DFT results

BaCu2Sb2 (space group C2/m, No. 12); r²SCAN; resistivity times mean free path along worst axis: 59.2 ×10⁻¹⁶ Ω m²
ZrRhPtGa (space group I-4m2, No. 119); r²SCAN; resistivity times mean free path along worst axis: 70.0 ×10⁻¹⁶ Ω m²